At the scalar-relativistic r²SCAN level, a free pair of neutral fluorine and chromium atoms (lowest-energy state found, classical scattering from the repulsive branch, Cr incident on F at rest, as a function of laboratory energy) (remark: not checked against measurements) shows a nuclear stopping cross section (at 374 eV) of 320 eV Å², a nuclear stopping cross section (at 1121 eV) of 545 eV Å², a nuclear stopping cross section (at 3737 eV) of 905 eV Å² and a nuclear stopping cross section (at 11211 eV) of 1170 eV Å².

According to r²SCAN+rVV10, the reaction O-[C4H12NSi]* + Ru(EtCp)(dmpd) → O-Ru(EtCp)* + [C4H12NSi]dmpd (Ru(EtCp)(dmpd) = (2,4-dimethylpentadienyl)(ethylcyclopentadienyl)ruthenium) at a full inhibitor layer of bis(dimethylamino)dimethylsilane (bound by SiMe2(NMe2)2 + H* → SiC4H12N* + C2H7N; 0.7 per nm²) on methylated amorphous SiO2 with 2.8 Si-CH3/nm² and 1.4 OH/nm² (model of SiOCH) (lateral cell area: 1.45 nm²) (remark: one patch of a glass that a learned potential made; the slab may have a lower form) has a Bader charge of the reacting O atom at the transition state of -1.66 e, a Bader charge of the reacting Si atom at the transition state of 2.95 e, a Bader charge of the reacting Ru atom at the transition state of 0.71 e and a Bader charge of the reacting C atom at the transition state of -0.24 e.

At the HSE06 level, Tc on Hf's site in monoclinic HfO2 (net spin 0 μB at charge -3 and 1 μB at charge -4, in a metastable form at charge -3) (remark: one charge is never the lowest (negative U); a lower electronic state was found; the host also self-traps holes; such energies were too low in their lab check) shows a vertical emission energy if radiative (hole capture at charge -4) of 2.95 eV and a vertical photoionization energy (hole release from charge -3) of 5.02 eV.

At the ωB97M-V//ωB97X-D3(BJ) level, the Mo(C4H6)(CO)2 + CO dissociation channel of the isolated Mo(C4H6)(CO)3 molecule (ligand: butadiene) (remark: not checked against measurements) shows a bond dissociation energy at 0 K of 1.73 eV.

According to r2SCAN, a hydroxyl's H at interstitial H (charge +1) in amorphous oxide of Ga and Zn in the atomic ratio 1:5 (remark: such values missed their lab check, which had only other elements; a learned potential made the glass; some sites include a lasting rearrangement of the glass) has a size of the quadrupole coupling C_Q of ²H (mean over 8 sites) of 0.260 MHz, a size of the quadrupole coupling C_Q of ²H (lowest of 8 sites) of 0.187 MHz, a size of the quadrupole coupling C_Q of ²H (highest of 8 sites) of 0.298 MHz and a scatter (1σ) of the size of the quadrupole coupling C_Q of ²H (over 8 sites) of 0.046 MHz.

According to HSE06 on r²SCAN geometries, an O atom (bonded to 1 Ga and 2 Zn at 1.84 to 1.97 Å) in amorphous indium gallium zinc oxide with an atomic ratio of In:Ga:Zn = 2:3:1 (pristine, quenched model 1) (remark: such values missed their lab check; a learned potential made the glass) has a quadrupole coupling C_Q of ¹⁷O of 4.87 MHz.

According to r2SCAN, N on C's site next to a vacancy of Si in 4H-SiC (P63mc) (4H polytype, charge -1, Cs symmetry, atom: the defect's N, with 3 Si as neighbours) has a single-atom (Einstein) wavenumber (stiffest axis, with all other atoms held) of 766 cm-1, a single-atom (Einstein) wavenumber (middle axis, with all other atoms held) of 763 cm-1 and a single-atom (Einstein) wavenumber (softest axis, with all other atoms held) of 452 cm-1.

At the HISS level, O on N's site in beta-Si3N4 (P63/m) (on the N site with 3 Si neighbours at a mean 1.74 Å, net spin 1 μB at charge -2 and 0 μB at charge -3, in a metastable form at charge -3) (remark: it has rearranged away from the named sites; one charge is never the lowest (negative U)) shows a mass-weighted displacement ΔQ between the charge states (-2/-3) of 1.77 amu^½ Å and a largest displacement of an atom between the charge states (-2/-3) of 0.18 Å.

According to ωB97M-V//ωB97X-D3(BJ), gaseous La(OMe) (name: methoxolanthanum) (remark: not checked against measurements; not a one-electron transition, so may not be a spectrum's first strong band) has a vertical ionization energy of 5.31 eV.

According to HSE06 on r²SCAN geometries, an O atom (bonded to 2 In and 1 Zn at 1.88 to 2.09 Å) in amorphous indium gallium zinc oxide with an atomic ratio of In:Ga:Zn = 3:1:1 (pristine, quenched model 2) (remark: such values missed their lab check; a learned potential made the glass) has a quadrupole coupling C_Q of ¹⁷O of 5.78 MHz.

At the B3LYP-D4/C-PCM with no outer waters level, the aqueous species Cu(NH3)2⁺ (linear singlet complex) shows a highest harmonic wavenumber of 3545 cm-1.

At the RPBE ΔSCF on r²SCAN+rVV10 geometries level, a Ru atom (in C14H16Ru; bonded to 10 C, and to Ru of the surface) of reacted Ru(EtCp)2 (split into C14H16Ru (on Ru) and 2 × H (on Ru)) on clean Ru(0001) (adsorbed at an areal density of 0.99/nm²) (remark: its lab check passed, but had no case like this; other products may be lower; less sure for a transition metal in a compound) shows a core-level Ru 3d5/2 binding energy (from the Fermi level, calibrated to one measured line) of 280.37 eV and a core-level Ru 3d5/2 binding-energy shift (relative to the substrate's own line) of 0.37 eV.

At the RPBE//r²SCAN+rVV10 level, the reaction Zn(CF3COO)* + F* + CF3COOH(g) → Zn(CF3COO)2* + HF(g) at a top Zn atom (originally bonded to 4 F and 1 O) on fluorine-passivated wurtzite ZnO(10-10) with 11.9 fluorine atoms per nm² (lateral cell area of 1.34 nm²) (remark: not checked against measurements; the surface is metastable, as it has a lower form) shows a reaction energy of the ligand's uptake of -0.01 eV.

At the HSE06 on r²SCAN geometries level, Ru_i in amorphous Zn2SiO4 (averaged over the lowest-energy site in each cell) (remark: not checked against measurements; a learned potential made the glass; charge or spin leaves the guest in some cells; an electronic state is unsure; inside a band) shows a transition level above valence band (0/-1) of 4.28 eV.

According to r2SCAN, an O atom (bonded to 2 In and 2 Zn; 3.67 Å from the defect) at an O vacancy (charge 0; the missing O was bonded to 2 In and 2 Zn; nearest metals In at 1.7 Å, Zn at 1.9 Å, In at 2.1 Å, Zn at 2.1 Å and Ga at 3.4 Å) in low-density non-crystalline InGaZnO4 (mass density 5.24 g/cm³) (remark: not checked against measurements; a learned potential made the glass; with the core hole its sign may differ) has an initial-state O 1s binding-energy shift (relative to its element's mean in the defect-free film) of -0.28 eV and an initial-state O 1s binding-energy shift (relative to the same atom without the defect) of 0.01 eV.

According to r²SCAN+rVV10, rutile-structured TiO2 with Ti-site Sn substitution (1 in 8 f.u.) ((110) film coherently strained by +2% in plane, Cm space group) (remark: not checked against measurements) has a share of O in the valence band edge of 0.99, a share of Ti in the conduction band edge of 0.90 and a share of O in the conduction band edge of 0.06.

At the ωB97X-D3(BJ) level, gaseous CF2ICF2I (name: tetrafluoro-1,2-diiodoethane) shows a zero-point energy of 0.646 eV, a lowest harmonic wavenumber of 52 cm-1 and a highest harmonic wavenumber of 1269 cm-1.

According to r²SCAN + Boltzmann transport with a constant relaxation time, molybdenum (after r2SCAN structural relaxation) (remark: this method missed its lab check on Hall coefficients for a constant mean free path; the mean Hall coefficient's sign depends on the scattering that is assumed) has an ordinary weak-field Hall coefficient at 295 K (negative if electron-like) of 0.875 ×10⁻¹⁰ m³/C.

According to HSE06 ΔSCF on r²SCAN geometries, N on O's site next to interstitial H in monoclinic ZrO2 (P21/c) (charge 0, on the O site with 3 Zr at 2.05 to 2.16 Å, atom: O with 4 Zr at 2.13 to 2.28 Å and 1 N at 2.60 Å, 2.6 Å from the defect) (remark: such values missed their lab check) has a core-level O 1s binding-energy shift (relative to the same site in the perfect crystal) of -0.14 eV and a core-level O 1s binding-energy shift (relative to the mean over O's sites in the perfect crystal) of 0.11 eV.

According to rev-vdW-DF2, the reaction SiF2I2* → SiF2I* + I* on Si-terminated Mo3Si(110) (remark: the barrier may be too low, as DFT didn't follow the whole path) has a Si-I distance in the transition state (breaking bond) of 3.12 Å, a magnitude of the transition state's imaginary frequency (rigid slab) of 42 cm-1, a net Bader charge on the adsorbate in the transition state of -0.65 e and a zero-point correction to the forward barrier of 0.00 eV.

At the ωB97M-V//ωB97X-D3(BJ) level, the fragmentation of gaseous NbO2Br⁺ to NbO2⁺ and a neutral Br atom (remark: not checked against measurements) shows a dissociation energy at 0 K of 1.15 eV.

According to LAK + Boltzmann transport with a constant mean free path, α-AlLuB4 (r²SCAN geometry, c < a < b setting) (remark: the same calculation in r2SCAN missed its lab check; the mean Hall coefficient's sign depends on the scattering that is assumed; so anisotropic that a polycrystal's value can lie far from the mean) has an ordinary weak-field Hall coefficient at 295 K (negative if electron-like) (field along a) of 5.45 ×10⁻¹⁰ m³/C, an ordinary weak-field Hall coefficient at 295 K (negative if electron-like) (field along b) of -1.33 ×10⁻¹⁰ m³/C, an ordinary weak-field Hall coefficient at 295 K (negative if electron-like) (field along c) of -4.58 ×10⁻¹⁰ m³/C and an ordinary weak-field Hall coefficient at 295 K (negative if electron-like) (averaged over directions) of -0.150 ×10⁻¹⁰ m³/C.

According to r²SCAN with a full core hole, a hydroxyl's O at interstitial H (charge +1) in amorphous oxide of In and Zn in the atomic ratio 1:3 (remark: such values missed their lab check; a learned potential made the glass; some sites include a lasting rearrangement of the glass) has a centroid of the O K-edge absorption (over 528 to 548 eV, with 1 eV broadening, calibrated to ZnO's measured peak, mean over 15 sites) of 539.40 eV, a centroid of the O K-edge absorption (over 528 to 548 eV, with 1 eV broadening, calibrated to ZnO's measured peak, lowest of 15 sites) of 538.80 eV, a centroid of the O K-edge absorption (over 528 to 548 eV, with 1 eV broadening, calibrated to ZnO's measured peak, highest of 15 sites) of 540.07 eV, a scatter (1σ) of the centroid of the O K-edge absorption (over 15 sites) of 0.27 eV, a centroid of the O K-edge absorption (over 528 to 548 eV, with 1 eV broadening, calibrated to ZnO's measured peak, mean over the 3 sites where it's bonded to 1 In and 2 Zn) of 539.13 eV and a centroid of the O K-edge absorption (over 528 to 548 eV, with 1 eV broadening, calibrated to ZnO's measured peak, mean over the 9 sites where it's bonded to 3 Zn) of 539.51 eV.

At the r²SCAN+rVV10 level, initially clean Ag(111) after adsorption of 20.8 Cl atoms per nm² (lateral cell area of 0.86 nm²) (remark: a rebuilt layer, which a real surface needn't reach) shows a number of broken back bonds in the cell of 77.

At the r²SCAN+rVV10//rev-vdW-DF2 level, niobium hemicarbide (Pnma, No. 62) (remark: not checked against measurements) shows a formation energy of -0.60 eV per atom. When Nb2C (phase not stated) is measured, the formation enthalpy is -45.4 kcal/mol (298 K).

At the CCSD(T)//ωB97X-D3(BJ) level, the gas-phase dissociative electron attachment e⁻ + SiF(NMe2) → Si(NMe2)⁻ + F (remark: not checked against measurements; a ground state's spin is unsure) shows a thermochemical threshold energy at 0 K of 6.18 eV.

According to r²SCAN+rVV10, one CH4 molecule in B- and P-doped silica glass with B:P:Si = 3:2:14 (simulated as Si28B6P4O75) (most stable site in a single supercell, center 2.91 Å from the nearest unperturbed host atom, shortest guest–host distance d(H–O) = 2.40 Å, static) (remark: the glass is a bond-switching model) has a Bader charge of the molecule of 0.00 e, a longest bond length in the molecule of 1.093 Å, a largest displacement of an atom of the glass of 0.16 Å and a strain energy of the glass of 0.02 eV.

According to PBEsol on HSE06 geometries, a Cu_Hf center in hafnium zirconate (Pc, No. 7) (polar orthorhombic phase, Hf and Zr in alternate (001) planes, charge -1, spin 1, about C1 symmetry, nucleus: Cu with 5 O at 1.93 to 2.09 Å, part of the defect and with the most spin) (remark: transition-metal guests' couplings missed their lab check; the orbital term is left out, and may be large) has an axial ⁶³Cu hyperfine coupling b (A∥ = a + 2b) of 20.1 MHz.

According to RPBE ΔSCF on r²SCAN+rVV10 geometries, a C atom (in C3H7Si; bonded to 2 H, C and Si) of reacted Si(nPr)Cl3 (split into C3H7Si (on W) and 3 × Cl (on W)) on clean W(110) (adsorbed at an areal density of 0.88/nm²) (remark: not checked against measurements; other products may be lower) has a core-level C 1s binding-energy shift (relative to C bonded to 2 H, C and Si in gaseous Si(nPr)Cl3, after adding the adsorbate-free surface's work function) of -1.82 eV.

At the r²SCAN with a full core hole level, an O atom (neighbours In at 2.03 Å (which has 5 O), In at 2.19 Å (6 O), In at 2.21 Å (6 O), In at 2.22 Å (5 O); 2.58 Å from the defect) at an O vacancy (charge +2; the missing O was bonded to 4 In; nearest metals In at 1.9 Å, In at 2.3 Å, In at 2.6 Å, In at 2.8 Å and In at 3.0 Å) in In2O3 in the amorphous phase (broadening width 1 eV, energies corrected to reproduce the experimental peak in ZnO) (remark: not checked against measurements; a learned potential made the glass) shows a peak cross-section of the O K-edge absorption (1st of 2 peaks) of 1.12 Mb and a peak cross-section of the O K-edge absorption (2nd of 2 peaks) of 0.99 Mb.

According to scalar-relativistic ωB97M-V, an isolated pair of neutral Ge and Hf atoms (lowest electronic state found, head-on collision, by centre-of-mass energy) (remark: not checked against measurements) has a distance of closest approach (at 300 eV) of 0.886 Å, a distance of closest approach (at 1000 eV) of 0.662 Å and a distance of closest approach (at 3000 eV) of 0.4854 Å.

At the r²SCAN+rVV10 level, Pca2_1 ZrO2:(La,Al) with 6.25% La and 6.25% Al on the cation sublattice and 3.12% charge-compensating V_O on the O sublattice (fully relaxed (zero stress), one Zr28La2Al2O62 SQS realization, single ferroelectric domain, Voigt axes 1 ∥ long lattice vector and 3 ∥ P counted from fluorite) (remark: not checked against measurements; the polar phase is strongly distorted) shows an elastic constant C11 of 293 GPa, an elastic constant C22 of 335 GPa, an elastic constant C33 of 365 GPa, an elastic constant C23 of 123 GPa, an elastic constant C13 of 108 GPa and an elastic constant C12 of 117 GPa.